We ran DFT (PBEsol) on HfW2AlC2 (P63/mmc) and found that its theoretical band gap is 0.00 eV. We ran MACE-MPA-0 (machine-learned potential) on Ta3WFe2 (P4/mmm) and found that its bulk modulus is 237 GPa. When TaNb₁₀ (C2/m) (at a pressure of 10 GPa) is calculated with GFN1-xTB (tight binding), the volume is 17.5 Å³/atom. We ran r2SCAN meta-GGA on K7CuO4 (Imm2) and found that its formation energy is -1.00 eV/atom.